Calculations on Ca₂RuCoSn₄ in Amm2 with GGA-PBEsol yield an elastic Debye temperature θD of 292.4 K.
Calculations on Nb2Zr2CN3 in R-3m with GGA-PBEsol yield a density of states within about 0.2 eV of the Fermi energy of 0.350 states/eV per atom.
Calculations on MgY₅Mn₃Ni₃ in Imm2 with optPBE-vdW yield a net magnetic moment μ of 0.77 Bohr magnetons per atom.
With WC, we obtain for Pd3Sn in Fm-3m (on the lattice of Cu3Sn) a computed bandgap of 0.00 eV.
Calculations on Mg₂TiSiN₄ in Pm with RPA@r²SCAN yield a relative energy vs. Pmn21 ordering of 24.57 meV/atom.
With r²SCAN, we obtain for MoSe₃ (molybdenum triselenide) in Imma a R(589 nm) of 45.11 %, an index of refraction at 589 nm of 2.535, an extinction coefficient k at 589 nm of 2.445, an index of refraction at 193 nm of 1.645 and an extinction coefficient k at 193 nm of 1.346.
With r²SCAN+D3(BJ), we obtain for PtNO₂F₆ in Cmmm (-0.8% uniaxial deformation along [010]) a net magnetic moment μ of 0.10 Bohr magnetons per atom.
With MACE-MPA-0+D3(BJ) (machine-learned potential), we obtain for Pb₂Y₂ZnW₂O₁₂ in R3̄ a K0 of 126 GPa.
With r²SCAN, we obtain for Hf₄ScGaN₂ in P6̄m2 (+2% uniaxial deformation along [11̄00]) a mean transverse normal strain of -0.466 %.
Calculations on Rb2Sc2Bi2Te in I4/mmm (on the lattice of Rb2Sc2Bi2Se) with r²SCAN yield an average nearest-neighbor distance of 3.018 Å and an average nearest-neighbor distance at the 4-coordinate Te site of 2.561 Å.
Calculations on Al₅Sb₃Te₃ in Pmm2 ((001)-plane biaxial strain: +1.5%, cell clamped out of plane) with DD-RSH-CAM yield a computed bandgap of 1.40 eV.
With vdW-DF2, we obtain for TiV2CrC4 in R3m (+1.5% biaxial strain in the (0001) plane) a density of states within about 0.2 eV of the Fermi energy of 0.619 states/eV per atom.
With r²SCAN-L, we obtain for InAl₄PAs₄ in Imm2 a heat of formation of -0.56 eV per atom.
Calculations on AlTe (aluminum monotelluride) in Fm3̄m (lattice parameters set to InTe values) with MACE-MPA-0 (machine-learned potential) yield a Voigt–Reuss–Hill shear modulus of 16.12 GPa, a polycrystalline Young's modulus (Hill) of 39.59 GPa, an elastic modulus C11 of 44.56 GPa, an elastic modulus C12 of 14.13 GPa, an elastic modulus C44 of 16.75 GPa and an isotropic Poisson ratio (VRH) of 0.228.
Calculations on V₃Co₂Pt in P4/mmm with GGA-PBEsol (remark: doubtful) yield an elastic Debye temperature θD of 457.4 K.
With GGA-PBEsol, we obtain for Mg₄La₂PtZn in Amm2 a K0 of 55 GPa.
Calculations on Ni₉Al₂Si in P4/mmm (under 1.5 GPa pressure) with r²SCAN yield a cell length a of 3.496 Å, a cell parameter along the c axis of 10.48 Å, a theoretical density of 7.909 g/cm3, an average nearest-neighbor distance of 2.450 Å, a shortest Al–X distance (X in the first shell) of 2.472 Å and a d_max from Al to its first coordination shell of 2.506 Å.
Calculations on Y2Zn2In in P4/mbm with r²SCAN+rVV10 (remark: doubtful) yield a density of states within about 0.2 eV of the Fermi energy of 0.613 states/eV per atom.
Calculations on MnCoB₂ in Pmc2₁ (under 2 GPa pressure) with GGA-PBEsol yield a density of states within about 0.2 eV of the Fermi energy of 0.642 states/eV per atom, a near-EF spin polarization of -38.23 %, a maximum local spin moment of 1.605 Bohr magnetons, a MAE (positive for easy axis) of 0.000 meV/atom, a MCA energy density (+ easy axis, − easy plane) of -0.001 MJ/m³ and an orbital magnetic moment of the most magnetic element of 0.009 Bohr magnetons.
Calculations on CaB₂Se₄ in I4/m (lattice parameters set to CaB₂S₄ values) with MN15-L yield a hole effective mass (harmonic mean over directions) of 0.684 m_0.
With r²SCAN+SOC, we obtain for LaW2SiGeC in P4mm (on the lattice of LaCr2SiGeC) a density of states within about 0.2 eV of the Fermi energy of 0.448 states/eV per atom.
Calculations on CaCu₂SiTe₃S in Pc with r²SCAN (remark: doubtful) yield a hole effective mass (harmonic mean over directions) of 0.735 m_0.
Calculations on Mg8SeTe7 in Pmm2 with r²SCAN yield a V/N of 32.7 Å^3/atom.
Calculations on CaMgTi₄O₁₀ in Amm2 (-0.5% uniaxial deformation along [001]) with r²SCAN yield a hole effective mass (harmonic mean over directions) of 2.442 m_0, a strain energy of 0.111 meV/atom and a uniaxial stress (+ tensile, − compressive) of -0.515 GPa.
Calculations on Ta₂Se₅ in Pmmn (biaxially strained by -3% in the (001) plane) with HSE06+D3 yield a computed minimum vertical band gap of 1.153 eV, a strain energy of 14.07 meV/atom and an avg. in-plane stress (+ = tension) of -2.164 GPa.
Calculations on Ca₄Sb₂S in I4̄2d (biaxially strained by +1% in the (001) plane) with GGA-PBEsol yield a computed bandgap of 1.10 eV.
With r²SCAN+SOC, we obtain for Co₂FeGa in Fm3̄m a density of states within about 0.2 eV of the Fermi energy of 0.398 states/eV per atom, a maximum local spin moment of 2.921 Bohr magnetons and a max. abs. orbital moment on a single atom of 0.041 Bohr magnetons.
With BLYP, we obtain for ZrNi₂ in Fd3̄m (remark: doubtful: it includes the strain energy of another functional's geometry) a heat of formation of -0.40 eV per atom.
Calculations on Sc8Mn3SnN2 in Amm2 with r²SCAN yield a V/N of 19.9 Å^3/atom.
Calculations on Y4SnGeSe2 in P2/m (on the lattice of Sc4SnGeSe2) with r²SCAN yield a computed bandgap of 0.00 eV.
With SevenNet-l3i5 (machine-learned potential), we obtain for Pb₂RuTaO₆ in P4/mmm an elastic modulus C44 of 49.93 GPa, an isotropic Poisson ratio (VRH) of 0.324, a vL (polycrystal) of 5.068 km s⁻¹, a shear sound speed (polycrystalline) of 2.586 km s⁻¹ and an elastic Debye temperature θD of 363.9 K.
Calculations on InAlS₂Se in Cmc2₁ (biaxially strained by +1.5% in the (010) plane) with HSE06+D3 yield a cell length a of 3.896 Å, a b lattice parameter of 19.65 Å, a cell parameter along the c axis of 6.277 Å, a theoretical density of 3.938 g/cm3, an average nearest-neighbor distance of 2.343 Å and a shortest Al–X distance (X in the first shell) of 2.227 Å.